DFT results

Task: estimate the r2SCAN result for GeHfO$_8$SiZr (space group P2) ((2+2) SL).
Answer: mean interatomic distance between hafnium and its 8 nearest neighbouring atoms 2.189 angstrom and mean interatomic distance between zirconium and its 8 nearest neighbouring atoms 2.209 angstrom